Simulation summary

[GGA-PBEsol] CoNiSi4 (space group P4/mmm, #123), neutral Co vacancy defect, 24-atom cell, from the pure elements: defect formation energy = 3.26 eV
[PBE+D3(BJ)] W3MoS5Se3 (space group Cm), neutral S vacancy (site 3 of 5), 24-atom cell, from the pure elements: defect formation energy = 3.48 eV
[GGA-PBE] HfPdBi (space group I4mm, #107), neutral Hf on the Bi site, 27-atom cell, from the pure elements: defect formation energy = -0.37 eV
[GGA-PBE] cassiterite (SnO2), neutral O self-interstitial, 24-atom cell, Sn-rich: defect formation energy = 4.90 eV
[r²SCAN] Cd2MoWO8 (space group P2, #3), neutral O vacancy defect (site 1 of 4), 24-atom cell, from the pure elements: defect formation energy = 4.28 eV
[PET-OMat-S+D3(BJ) (machine-learned potential)] In4Ga3AlN8 (space group P-4, #81), neutral N vacancy defect (next to 1 Al, 2 Ga and 1 In), 32-atom cell, from the pure elements: defect formation energy = 2.68 eV
[LDA] Mn2SnMoO7 (space group Cm, #8), neutral O vacancy defect (site 1 of 5), 33-atom cell, from the pure elements: defect formation energy = 3.02 eV
[GGA-PBEsol] Cu4BN2Cl (space group P4/mmm, #123), neutral B vacancy defect, 32-atom cell, from the pure elements: defect formation energy = 1.14 eV
[r2SCAN+D3(BJ)] Ta2WMoS8 (space group Pmm2, #25), neutral S vacancy defect (next to 1 Mo and 2 Ta), 24-atom cell, from the pure elements: defect formation energy = 3.27 eV
[PBE+D3(BJ)] TaMoS3Se (space group P3m1, #156), neutral Mo on the Ta site, 24-atom cell, from the pure elements: defect formation energy = 0.50 eV
[SevenNet-l3i5 (machine-learned potential)] MnPt2Ni9 (space group P2/m), neutral Pt vacancy, 24-atom cell, from the pure elements: defect formation energy = 1.75 eV
[PET-OMAD-S (machine-learned potential)] NbP (space group I41md, #109), neutral Nb vacancy defect, 36-atom cell, P-rich: defect formation energy = 1.69 eV
[GGA-PBE] Y2Te2S, neutral S on the Te site in a sheet, 35-atom cell, from the pure elements: defect formation energy = -1.25 eV
[GGA-PBEsol] GeSi5 (space group P2/m, #10), neutral Si vacancy defect (site 3 of 5), 24-atom cell, Si-rich (remark: doubtful: it includes the strain energy of another functional's geometry): defect formation energy = 3.01 eV
[r²SCAN] ordered AlAs0.5Sb0.5 (space group C222, #21), neutral Sb on the As site (site 2 of 2), 24-atom cell, from the pure elements (remark: doubtful: it includes the strain energy of another functional's geometry): defect formation energy = 0.92 eV
[LDA] AlInO3 (space group R3c), neutral O vacancy, 40-atom cell, from the pure elements: defect formation energy = 5.27 eV
[rVV10] α-Bi2SeO5, neutral Bi vacancy defect (site 2 of 3), 32-atom cell, from the pure elements: defect formation energy = 6.28 eV
[GGA-PBEsol] HfNbN2 (space group P3m1, #156), neutral Nb vacancy defect, 36-atom cell, from the pure elements: defect formation energy = 3.26 eV
[GGA-PBEsol] TaMoCo3Ni3 (space group Amm2, #38), neutral Ta on the Co site (site 1 of 2), 32-atom cell, from the pure elements: defect formation energy = 1.46 eV
[GGA-PBE] AgTaS3 (space group Cmcm, #63), neutral Cu at an interstitial site, 30-atom cell, from the pure elements: defect formation energy = 0.92 eV
[optB88-vdW] Sc2InN3 (space group P-3m1, #164), neutral Sc on the In site, 36-atom cell, from the pure elements (remark: doubtful: it includes the strain energy of another functional's geometry): defect formation energy = -4.55 eV
[GGA-PBEsol] Ga4Al3Sb7 (space group Cm, #8), neutral Sb on the Ga site (site 4 of 4), 42-atom cell, from the pure elements (remark: doubtful): defect formation energy = 1.57 eV
[PET-OMat-S (machine-learned potential)] InGaO3 (space group R32), neutral Ga vacancy, 40-atom cell, from the pure elements: defect formation energy = 8.73 eV
[SevenNet-0 (machine-learned potential)] cubic SrTiO3 (space group Pm-3m, #221), neutral Sr vacancy defect, 35-atom cell, from the pure elements: defect formation energy = 7.91 eV
[BLYP] Ga5AlP3As3 (space group Pm, #6), neutral P vacancy defect (site 1 of 3), 24-atom cell, from the pure elements (remark: doubtful: it includes the strain energy of another functional's geometry): defect formation energy = 2.43 eV
[PBE+D3(BJ)] CsLuS2 (space group P63/mmc, #194), neutral Lu vacancy defect, 32-atom cell, from the pure elements (remark: doubtful: it includes the strain energy of another functional's geometry): defect formation energy = 9.78 eV
[PBE+D3(BJ)] WSe2 (space group P63/mmc, #194), neutral Se vacancy defect, under -3% of biaxial strain in the (0001) plane, 24-atom cell, Se-rich: defect formation energy = 2.66 eV
[MACE-MPA-0 (machine-learned potential)] In2ScGaO6 (space group R3, #146), neutral In self-interstitial, 40-atom cell, from the pure elements: defect formation energy = 4.35 eV
[LDA] MoTe2, neutral Te vacancy in a sheet, 36-atom cell, Te-rich: defect formation energy = 2.63 eV
[PET-OMAD-S (machine-learned potential)] Ge6TeSe5 (space group Cm, #8), neutral Ge vacancy defect (site 3 of 4), 36-atom cell, from the pure elements: defect formation energy = 0.29 eV
[r²SCAN] Ti3CN2 (space group C2/m, #12), neutral Ti vacancy defect (site 1 of 4), 36-atom cell, from the pure elements: defect formation energy = 4.14 eV
[GGA-PBEsol] Li2NbBiO6 (space group R3, #146), neutral Bi vacancy defect, 40-atom cell, from the pure elements: defect formation energy = 8.60 eV